First-principles data

r2SCAN+U gives SnW2O8 (C2/c) a net spin moment of 0.0 μB per atom.

r²SCAN gives La3Th (Pm-3m) a bulk elastic modulus of 29 GPa.

r2SCAN+rVV10 gives the SnSb2Te4(001) surface (P2/m) a surface energy γ of 0.3 J/m².

r²SCAN predicts that FeNiPt (P3_112) has a calculated band-gap energy of 0.0 eV.

r²SCAN predicts that V3ZnC2 (P63/mmc) (remark: the magnetic order is undecided) has a net spin moment of 0.0 μB per atom.

HSE predicts that Ce2O2Se (P-3m1) has a calculated band-gap energy of 2.6 eV.

r2SCAN, with independent particles gives Nb2B (P42/mnm) a thin-film extinction coefficient (k) at λ = 365 nm of 2.61 and a thin-film refractive index (n) at λ = 365 nm of 3.27.

r²SCAN predicts that the Lu2CN(210) surface (P4/mmm) has a work function φ of 2.8 eV.

r²SCAN predicts that the (101) surface of CuAlS2 (P-42c) has a surface energy γ of 0.8 J/m².

r²SCAN gives MnHf2S4 (Fd-3m) a maximum atomic magnetic moment μ_max of 3.97 Bohr magnetons, a magnetisation μ0M of 0.34 T, a magnitude of the spin polarisation P at the Fermi energy of 4 % and a ferromagnetic stabilization energy relative to the lowest competing magnetic order of 8 meV per magnetic atom.

r²SCAN predicts that the Zr2S(0001) surface (P6_3/mmc) has a work function φ of 4.8 eV.

r²SCAN predicts that CuBeAlO3 (P3m1) has a heat of formation of -2.5 eV per atom.

r²SCAN predicts that double perovskite Sr2MgOsO6 has a heat of formation of -2.5 eV per atom.

r2SCAN+U predicts that Zn5Be4Fe3Si6O24 (P1) has a heat of formation of -2.5 eV per atom.

r²SCAN gives Bi2In3O8 (C2/m) a bulk elastic modulus of 123 GPa.

r²SCAN gives Zn4Si (R-3m) a net spin moment of 0.0 μB per atom.

phonons alone in r2SCAN, at 300 K gives Fe4GeSi3 (Im-3m) (spin-orbit: if heavy) a resistivity due to phonon scattering at 300 K, calculated with the r2SCAN functional and any correction for spin-orbit interaction of 7.30 micro-ohm cm and an electronic mean free path ℓ at T = 300 K from r²SCAN, with any spin–orbit coupling correction included of 70.8 nm.

r²SCAN gives ScFeC2 (P4/nmm) a V/N of 10 Å^3/atom.

GGA-PBEsol gives CuZnS2 (R3m) (compare: mixture) a V_PBEsol of 17.96 Å^3/atom and a formation energy calculated with the PBEsol functional of -0.486 eV per atom.

r²SCAN gives the Sn4GeSbI(012) surface (Fdd2) a surface energy γ of 0.2 J/m².

r²SCAN predicts that Be4O3(SeO4) (P1) has a calculated band-gap energy of 4.4 eV.

Boltzmann equation in r2SCAN gives Mg2SeS (Pna2_1) a coherence fraction κC/(κP + κC) at 300 K from r2SCAN BTE calculations of 1.29 %, an anisotropy factor κ_lat(max)/κ_lat(min) at T = 300 K from the BTE with the r2SCAN meta-GGA of 1.13, a lowest principal lattice thermal conductivity at 300 K from the phonon Boltzmann equation with r2SCAN force constants of 10.77 W/mK, a r2SCAN Boltzmann-equation mean phonon linewidth relative to frequency at 300 K of 0.78 % and an avg. lattice thermal conductivity (LTC) at 300 K with the r2SCAN meta-GGA of 11.3 W/mK.

GGA-PBEsol gives BaAg9 (C2/m) a V/N of 21 Å^3/atom.

r2SCAN+rVV10 predicts that ThSn2N (Cmcm) has a heat of formation of -1.0 eV per atom.

r²SCAN gives LiYMgWN4 (Pna21) a total (electronic + ionic) dielectric constant of 11.

GGA-PBEsol predicts that BaCaAg10 (P6/mmm) has a heat of formation of -0.2 eV per atom.

r²SCAN gives Pd3SnO8 (P21/c) a V/N of 11 Å^3/atom.

r²SCAN predicts that Hf2Ti3GeO12 (Cmm2) has a calculated band-gap energy of 2.5 eV.

r2SCAN+rVV10 gives the InGa2Al2Sb5(20-1) surface (C2) an E_vac − E_VBM of 4.9 eV.

r²SCAN gives PaTcGe (Pnma) a ρ_calc of 11.83 g/cm³, a crystal binding energy relative to isolated atoms of 6.05 eV per atom and a DOS at the Fermi level of 0.691 per eV per atom.

r2SCAN+rVV10 gives K2TeSe2 (Cmc2_1) a calculated band-gap energy of 0.9 eV.

r²SCAN gives Sr2HfO4 (P42/ncm) a calculated band-gap energy of 4.4 eV.